RbCuCoF6 (space group P1) | r2SCAN+U | cell volume per atom: 15 Å³/atom
trigonal CoGaGe2 (cobalt gallium germanide) (space group P3m1) | r2SCAN meta-GGA | cell volume per atom: 16 Å³/atom